Simulation summary

compound; case; theory; shortest bond from adsorbate N to surface Ir [Å]
tBuNH2 adsorbed on bare Ir(111); 0.98 intact molecules per nm²; rev-vdW-DF2; 2.19